amorphous In-Zn oxide (In:Zn = 2:1), Zn atom (bonded to 5 O; 2.36 Å from the defect) at interstitial H (charge -1; as a hydroxyl; nearest metals Zn at 2.1 Å, Zn at 2.4 Å, In at 2.7 Å, In at 2.8 Å and In at 2.9 Å); HSE06 on r2SCAN geometries (remark: such values missed their lab check; a learned potential made the glass; it may ionize in a larger cell; metals trap two of the electrons, and in HSE06 such forms are almost never as stable as charge +1); ⁶⁷Zn quadrupolar coupling constant C_Q 19.7 MHz